Simulation summary

1. hexagonal CCaNa4S [P-6m2]: SevenNet-l3i5 (machine-learned potential) bulk modulus B 33 GPa
2. tetragonal ordered AgCl0.5I0.5 [P4mm]: GW (G0W0@PBEsol) calculated E_g (direct) 2.309 eV